WCr2B4 [Immm, orthorhombic] was studied in r²SCAN, where its mean Bader charge (W) equals 1.18 e, its mean Bader charge (Cr) equals 0.91 e and its mean Bader charge (B) equals -0.75 e.
Within r²SCAN, Ti9NbZn2 [P4/mmm] is found to have a mean Bader charge (Ti) of 0.54 e, a mean Bader charge (Nb) of -1.68 e and a mean Bader charge (Zn) of -1.59 e.
Mg4In7Sn [P-1, triclinic] was studied in r²SCAN, where its mean Bader charge (Mg) equals 1.39 e, its mean Bader charge (In) equals -0.70 e and its mean Bader charge (Sn) equals -0.68 e.
Zr6RuN [P-1, triclinic] was studied in r²SCAN, where its mean Bader charge (Zr) equals 0.75 e, its mean Bader charge (Ru) equals -2.56 e and its mean Bader charge (N) equals -1.94 e.
Within r2SCAN+rVV10, Rb2KAg3As2 [R-3m] is found to have a mean Bader charge (Rb) of 0.73 e, a mean Bader charge (K) of 0.81 e, a mean Bader charge (Ag) of -0.13 e and a mean Bader charge (As) of -0.93 e.
Within r2SCAN+rVV10, C9H10HoN3O9 [P-1] is found to have a mean Bader charge (Ho) of 2.32 e, a mean Bader charge (C) of 0.68 e, a mean Bader charge (O) of -1.28 e, a mean Bader charge (N) of -0.53 e and a mean Bader charge (H) of 0.47 e.
La2PdCu3Al4 [P-4m2, tetragonal] was studied in r²SCAN, where its mean Bader charge (La) equals 1.49 e, its mean Bader charge (Pd) equals -1.91 e, its mean Bader charge (Cu) equals -1.70 e and its mean Bader charge (Al) equals 1.00 e.
InV3O9 [C2/c, monoclinic] was studied in r²SCAN, where its mean Bader charge (In) equals 2.12 e, its mean Bader charge (V) equals 2.31 e and its mean Bader charge (O) equals -1.01 e.
Within r²SCAN, Ag2BeSiSe4 [I-4, tetragonal] is found to have a mean Bader charge (Ag) of 0.36 e, a mean Bader charge (Be) of 1.64 e, a mean Bader charge (Si) of 2.19 e and a mean Bader charge (Se) of -1.14 e.
Within r2SCAN+rVV10, Bi6GeSe10 [R-3m, rhombohedral] is found to have a mean Bader charge (Bi) of 1.10 e, a mean Bader charge (Ge) of 0.75 e and a mean Bader charge (Se) of -0.73 e.
Within r2SCAN+rVV10, InSn2Bi [Fm-3m] is found to have a mean Bader charge (In) of 0.12 e, a mean Bader charge (Sn) of -0.02 e and a mean Bader charge (Bi) of -0.07 e.
Within r2SCAN+rVV10, Sn(OH)Cl3·3H2O [P21/c] is found to have a mean Bader charge (Sn) of 2.39 e, a mean Bader charge (O) of -1.25 e, a mean Bader charge (H) of 0.64 e and a mean Bader charge (Cl) of -0.61 e.